Calculations on Mn replacing Ge (site 1 of 5) in Ge7C (Pmm2) (1 of 56 replaced) with BEEF-vdW yield a D(E) averaged from about 0.4 eV below to about 0.4 eV above EF of 0.100 states/eV per atom, a near-EF spin polarization of 16.24 %, a net μ_spin per cell of 3.292 μ_B and a largest local spin magnetic moment μ_spin of 3.354 μ_B.
With r2SCAN, we obtain for ordered Mg0.5Cd0.5S0.5Se0.5(010) (Cm) (slab thickness = 4.2 Å) an E_vac − E_CBM of 3.34 eV.
Calculations on Ga substituting for B in BSi2P (I-42d) (1 in 10) with PET-OMat-S (machine-learned potential) yield a ΔE_sub of 1.42 eV.
With r2SCAN, we obtain for a neutral vacancy on the Mg sublattice in Li2MgMnF6 (R3) (vs. pure elements, 40 atoms/cell) (remark: doubtful) a defect formation energy of 6.45 eV.